Computed values

According to r²SCAN, Ni3Sn-type Rh3Mo has an E_form of -0.26 eV per atom. At the r²SCAN level, hexagonal Zn3Cu (P63/mmc, no. 194) shows an E_form of -0.09 eV per atom. Experimentally, Zn3Cu (phase not stated) has a formation enthalpy of -0.0781 eV/atom (298 K). According to r2SCAN+rVV10, Na4BeP2 (R-3m) has an E_form of -0.50 eV per atom. According to r2SCAN+rVV10, orthorhombic CsPbBr3 (cesium lead tribromide) (Cmcm, no. 63) has an E_form of -1.48 eV per atom. At the r2SCAN+rVV10 level, cubic LuAgCs2Cl6 (Fm-3m, no. 225) shows an E_form of -2.22 eV per atom. At the r²SCAN level, cubic Cs2SiF6 (cesium fluorosilicate) (Fm-3m, no. 225) shows an E_form of -3.43 eV per atom. Experimentally, it has a formation enthalpy of -2801 kJ/mol (298 K). According to r2SCAN+rVV10, KSbS2 (R-3m) has an E_form of -0.81 eV per atom. At the r2SCAN+rVV10 level, rhombohedral BiSr2Cl (R-3m, no. 166) shows an E_form of -1.72 eV per atom. At the GGA-PBE level, hexagonal GaLa3 (P63/mmc, no. 194) shows an E_form of -0.28 eV per atom. According to r²SCAN, fct PtCo has an E_form of -0.14 eV per atom. At the r²SCAN level, Cr3GaN (P-4m2) shows an E_form of -0.35 eV per atom. According to r2SCAN+rVV10, orthorhombic TaCuK2Se4 (Fddd, no. 70) has an E_form of -1.09 eV per atom. At the r²SCAN level, CeHg2Cd (Fm-3m) shows an E_form of -0.45 eV per atom. At the r2SCAN+rVV10 level, cubic YAgCs2Cl6 (Fm-3m, no. 225) shows an E_form of -2.23 eV per atom. At the r²SCAN level, trigonal Ba3ZnNb2O9 (barium zinc niobate) (P-3m1, no. 164) shows an E_form of -3.02 eV per atom. At the r²SCAN level, tetragonal Pt2TmSi2 (I4/mmm, no. 139) shows an E_form of -1.07 eV per atom.